DFT results

## Hf6Ge7Se7 (I4/mmm)
r2SCAN+rVV10 results
magnetization M: 0.00 μB per atom

## Ti9Ni2Ru18B8 (titanium nickel ruthenium boride) (P4/mbm)
DFT (r2SCAN) results
shear modulus: 132 GPa
Young's modulus of elasticity: 339 GPa

## Sc2ThN3 (scandium thorium nitride) (P-3m1)
DFT (r2SCAN) results
shear modulus: 116 GPa
Young's modulus of elasticity: 287 GPa

## Al2Nb6O11 (aluminum niobium oxide) (P-3m1)
hybrid DFT (HSE06) results
theoretical direct gap Eg^dir: 2.02 eV